DFT results

With r2SCAN on HSE06 geometries, we obtain for an Al dopant on a Mg site complexed with a Mg vacancy in rock salt MgO (charge +1, spin 1, about C2v symmetry, nucleus: Mg with 6 O at 2.01 to 2.23 Å, 2.23 Å from the atom with the most spin, mean of 2 alike) (remark: the isotropic part lacks core polarization) a ²⁵Mg isotropic hyperfine coupling constant of 2.28 MHz and a ²⁵Mg axial hyperfine parameter b (A∥ = a + 2b) of -0.33 MHz.